crystal & case & functional & remark & net growth per cycle (GPC) of Co at 400 °C [atoms/nm²] & net growth per cycle (GPC) of Si at 400 °C [atoms/nm²] \\
\hline
CoSi2 film grown by thermal ALD from sequential Co2(CO)8 and Si2H6 exposures, in that order, on Si-terminated CoSi2(111) & doses: 10 Pa for 2 s then 100 Pa for 10 s, with 5 s purges & a mean-field microkinetic model on r²SCAN+rVV10//rev-vdW-DF2 (worse than guessing on published processes) & this model missed its lab check; growth from the precursor alone may be false; the model has no sink for the precursor's carbon, so any that stays limits growth; unlimited, CVD-like growth from an endless supply of gas, with solid C favoured & 2600 & 5200 \\